DFT results

r2SCAN gives TeO3 in Pna21, orthorhombic a c-axis hole effective mass of 3.3 m_e, a hole mass along the b-axis of 4.8 m_e and an a-axis hole effective mass of 12 m_e.